Calculated properties

Mo3Ta5 (I4mm, #107), vanadium at the Ta position (site 1 of 4), 1-in-20 replacement; r2SCAN; a 4.544 angstrom; cell length c 13.07 angstrom; mean dopant–neighbour distance over the 14 closest atoms 2.967 angstrom; relative change in volume per atom -0.791 %
Co3InO8Tl (Cm, #8); HSE06 (remark: doubtful); calculated VBM–CBM gap 1.06 eV
PdRh2 (P-3m1, #164), neutral Vac_{Pd} defect, in the palladium-rich limit, using a cell of 27 atoms; r2SCAN+SOC (remark: doubtful: it includes the strain energy of another functional's geometry); formation enthalpy 1.30 eV
Bi3Mn2, (0001) film, thickness ~9 Å, Ti replacing the outermost Mn atoms; PBEsol+DMFT; long-time d-shell moment in the paramagnet (maximum over sites) 3.153 Bohr magnetons; instantaneous d-shell moment (maximum over sites) 3.360 Bohr magnetons
Al2CoRh(110) slab (Fm-3m, #225), film 4.1 angstroms in thickness; WC; density of states within about 0.2 eV of the Fermi energy 0.804 states/eV per atom
GeY (Pnma, #62); PBEsol; density of states within about 0.2 eV of the Fermi energy 0.461 states/eV per atom
HfPdSi (Pnma, #62); HSE12; calculated VBM–CBM gap 0.00 eV
CuNbPt (P-6m2, #187); r2SCAN; a 4.345 angstrom; cell length c 2.722 angstrom